Relaxed structures from a DFT study of CH3CH(CH3)NCCH3 adsorbed on Ni/Si-terminated NiSi(010) (axes b < a < c)

They can include metastable forms and reference structures, such as a clean host or a free molecule. Learned potentials proposed many of the starting structures, and made any amorphous part.

A slab (C5H10NNi40Si40), relaxed in rev-vdW-DF2 with the first 32 atoms held:
96
Lattice="11.2008 0 0 -5.6004 10.3126 0 0 0 25" pbc="T T F"
Ni 1.742 0.04 6
Ni 7.342 0.04 6
Si -0.473 0.931 6
Si 5.128 0.931 6
Ni 1.058 2.618 6
Ni 6.659 2.618 6
Si 3.273 3.509 6
Si 8.873 3.509 6
Ni 1.742 5.196 6
Ni 7.343 5.196 6
Si -0.473 6.087 6
Si 5.128 6.087 6
Ni 1.058 7.774 6
Ni 6.659 7.774 6
Si -2.328 8.666 6
Si 3.273 8.666 6
Si 2.328 1.647 7.682
Si 7.928 1.647 7.682
Ni -1.058 2.538 7.682
Ni 4.542 2.538 7.682
Si 0.473 4.225 7.682
Si 6.073 4.225 7.682
Ni -1.742 5.117 7.682
Ni 3.858 5.117 7.682
Si -3.273 6.803 7.682
Si 2.328 6.803 7.682
Ni -1.058 7.695 7.682
Ni 4.542 7.695 7.682
Si 0.473 9.382 7.682
Si 6.073 9.382 7.682
Ni -1.742 10.273 7.682
Ni 3.858 10.273 7.682
Si -0.442 0.927 9.338
Si 8.841 3.523 9.318
Ni 7.328 5.216 9.347
Si -0.452 6.113 9.323
Ni 6.643 7.78 9.342
Ni 1.754 0.046 9.369
Ni 7.332 0.039 9.396
Si 5.126 0.931 9.36
Ni 1.081 2.631 9.381
Ni 6.644 2.63 9.355
Si 3.285 3.528 9.361
Ni 1.765 5.209 9.361
Si 5.106 6.082 9.379
Ni 1.065 7.789 9.356
Si -2.332 8.679 9.357
Si 3.266 8.658 9.355
Ni -1.061 2.549 10.938
Ni -1.741 5.147 10.945
Si 7.999 1.673 10.995
Ni 4.537 2.559 11.044
Si 0.421 4.271 10.987
Si -3.279 6.819 11.023
Ni -1.092 7.69 11.024
Si 6.048 9.347 11.027
Ni 3.869 10.256 11.002
Si 2.36 1.637 11.058
Si 6.091 4.223 11.051
Ni 3.901 5.106 11.143
Si 2.333 6.772 11.057
Ni 4.514 7.675 11.056
Si 0.44 9.355 11.066
Ni -1.711 10.282 11.077
Ni 1.71 0.059 12.549
Ni 7.349 0.109 12.506
Ni 0.98 2.675 12.478
Si -0.416 0.91 12.62
Ni 6.825 2.706 12.552
Ni 1.688 5.195 12.574
Ni 7.412 5.225 12.569
Ni 1.027 7.762 12.574
Ni 6.674 7.814 12.598
Si 5.25 1.059 12.65
Si 3.155 3.438 12.695
Si 8.968 3.537 12.693
Si -0.465 6.02 12.699
Si 5.279 6.072 12.693
Si -2.413 8.648 12.669
Si 3.143 8.646 12.661
C 4.49 1.608 14.306
N 3.758 2.713 14.328
H 2.461 5.167 14.931
H 1.08 3.021 15.133
H -0.222 10.244 15.296
H 4.172 5.167 15.445
C 4.811 0.837 15.553
C 3.191 3.222 15.617
C 3.179 4.746 15.659
H 1.8 1.535 15.793
C 1.802 2.632 15.87
H 3.899 0.539 16.094
H 5.43 1.434 16.244
H 3.875 2.872 16.405
H 2.865 5.077 16.66
H 1.457 2.917 16.875

A slab (C5H10NNi40Si40), relaxed in rev-vdW-DF2 with the first 32 atoms held:
96
Lattice="11.2008 0 0 -5.6004 10.3126 0 0 0 25" pbc="T T F"
Ni 1.742 0.04 6
Ni 7.342 0.04 6
Si -0.473 0.931 6
Si 5.128 0.931 6
Ni 1.058 2.618 6
Ni 6.659 2.618 6
Si 3.273 3.509 6
Si 8.873 3.509 6
Ni 1.742 5.196 6
Ni 7.343 5.196 6
Si -0.473 6.087 6
Si 5.128 6.087 6
Ni 1.058 7.774 6
Ni 6.659 7.774 6
Si -2.328 8.666 6
Si 3.273 8.666 6
Si 2.328 1.647 7.682
Si 7.928 1.647 7.682
Ni -1.058 2.538 7.682
Ni 4.542 2.538 7.682
Si 0.473 4.225 7.682
Si 6.073 4.225 7.682
Ni -1.742 5.117 7.682
Ni 3.858 5.117 7.682
Si -3.273 6.803 7.682
Si 2.328 6.803 7.682
Ni -1.058 7.695 7.682
Ni 4.542 7.695 7.682
Si 0.473 9.382 7.682
Si 6.073 9.382 7.682
Ni -1.742 10.273 7.682
Ni 3.858 10.273 7.682
Si 5.161 0.946 9.317
Ni 6.675 2.641 9.339
Si 3.255 3.535 9.323
Ni 1.743 5.21 9.35
Ni 7.36 5.201 9.342
Si -2.354 8.658 9.339
Ni 1.722 0.047 9.379
Ni 7.359 0.045 9.36
Si -0.482 0.945 9.357
Ni 1.039 2.632 9.358
Si 8.895 3.507 9.373
Si -0.462 6.082 9.354
Si 5.128 6.111 9.364
Ni 1.073 7.779 9.397
Ni 6.649 7.785 9.375
Si 3.284 8.661 9.372
Ni 4.539 2.567 10.942
Ni -1.748 10.29 10.939
Si 2.37 1.693 10.992
Si 7.925 1.659 11.041
Si 0.469 4.202 11.039
Si 6.089 4.228 11.017
Ni 3.894 5.116 11.035
Si -3.237 6.772 11.03
Ni -1.067 7.675 11.007
Si 0.389 9.408 10.99
Ni 3.864 10.286 11.044
Ni -1.091 2.527 11.12
Ni -1.709 5.093 11.053
Si 2.356 6.773 11.067
Ni 4.505 7.713 11.124
Si 6.045 9.379 11.062
Ni 1.812 0.098 12.499
Ni 7.165 0.141 12.522
Ni 6.715 7.804 12.548
Ni 1.053 7.852 12.508
Ni 1.112 2.64 12.568
Ni 6.606 2.646 12.568
Ni 1.762 5.181 12.573
Ni 7.358 5.215 12.589
Si 5.265 6.068 12.626
Si -2.369 8.657 12.644
Si -0.364 0.893 12.687
Si 5.023 0.975 12.695
Si 3.266 3.443 12.7
Si 8.757 3.465 12.733
Si -0.35 6.07 12.66
Si 3.134 8.822 12.685
C 10.231 0.144 14.333
N 3.857 9.385 14.347
H 2.758 6.86 14.789
H 4.466 6.868 15.32
H 1.286 8.953 15.274
H 0.146 1.658 15.357
C 10.748 0.769 15.597
C 3.457 7.239 15.554
C 3.424 8.76 15.632
H 7.616 0.075 16.034
C 2.036 9.288 16.008
H 0.19 0.072 16.161
H 9.919 1.073 16.258
H 4.144 9.077 16.4
H 3.149 6.819 16.523
H 1.75 8.906 16.999

A slab (C5H10NNi40Si40), relaxed in rev-vdW-DF2 with the first 32 atoms held:
96
Lattice="11.2008 0 0 -5.6004 10.3126 0 0 0 25" pbc="T T F"
Ni 1.742 0.04 6
Ni 7.342 0.04 6
Si -0.473 0.931 6
Si 5.128 0.931 6
Ni 1.058 2.618 6
Ni 6.659 2.618 6
Si 3.273 3.509 6
Si 8.873 3.509 6
Ni 1.742 5.196 6
Ni 7.343 5.196 6
Si -0.473 6.087 6
Si 5.128 6.087 6
Ni 1.058 7.774 6
Ni 6.659 7.774 6
Si -2.328 8.666 6
Si 3.273 8.666 6
Si 2.328 1.647 7.682
Si 7.928 1.647 7.682
Ni -1.058 2.538 7.682
Ni 4.542 2.538 7.682
Si 0.473 4.225 7.682
Si 6.073 4.225 7.682
Ni -1.742 5.117 7.682
Ni 3.858 5.117 7.682
Si -3.273 6.803 7.682
Si 2.328 6.803 7.682
Ni -1.058 7.695 7.682
Ni 4.542 7.695 7.682
Si 0.473 9.382 7.682
Si 6.073 9.382 7.682
Ni -1.742 10.273 7.682
Ni 3.858 10.273 7.682
Si -0.443 0.927 9.339
Si 8.841 3.523 9.318
Ni 7.328 5.216 9.346
Si -0.452 6.113 9.322
Ni 6.643 7.78 9.342
Ni 1.753 0.046 9.369
Ni 7.331 0.039 9.396
Si 5.125 0.931 9.36
Ni 1.081 2.631 9.38
Ni 6.644 2.63 9.355
Si 3.285 3.528 9.361
Ni 1.764 5.209 9.361
Si 5.106 6.083 9.379
Ni 1.064 7.789 9.356
Si -2.332 8.679 9.356
Si 3.266 8.658 9.354
Ni -1.062 2.549 10.938
Ni -1.741 5.147 10.945
Si 7.997 1.673 10.996
Ni 4.537 2.559 11.044
Si 6.09 4.223 11.05
Si 0.42 4.271 10.986
Si -3.28 6.819 11.023
Ni -1.092 7.69 11.023
Si 6.048 9.347 11.027
Ni 3.868 10.256 11.002
Si 2.359 1.637 11.057
Ni 3.9 5.107 11.142
Si 2.333 6.773 11.056
Ni 4.513 7.675 11.057
Si 0.439 9.356 11.067
Ni -1.711 10.282 11.076
Ni 1.71 0.059 12.548
Ni 7.347 0.11 12.508
Ni 0.979 2.675 12.476
Si -0.416 0.909 12.619
Ni 6.823 2.706 12.552
Ni 1.687 5.196 12.572
Ni 7.411 5.225 12.569
Ni 1.026 7.763 12.574
Ni 6.673 7.815 12.598
Si 5.247 1.06 12.652
Si 3.154 3.439 12.693
Si 8.966 3.536 12.692
Si -0.466 6.021 12.699
Si 5.278 6.073 12.692
Si -2.414 8.648 12.668
Si 3.142 8.647 12.662
C 4.471 1.597 14.305
N 3.747 2.708 14.327
H 2.478 5.175 14.929
H 1.066 3.05 15.114
H -0.278 10.212 15.29
C 4.768 0.812 15.548
H 4.186 5.149 15.452
C 3.176 3.218 15.614
C 3.185 4.742 15.66
H 1.758 1.552 15.774
C 1.777 2.648 15.855
H 3.845 0.525 16.079
H 5.389 1.394 16.25
H 3.849 2.856 16.406
H 2.87 5.076 16.66
H 1.429 2.935 16.859
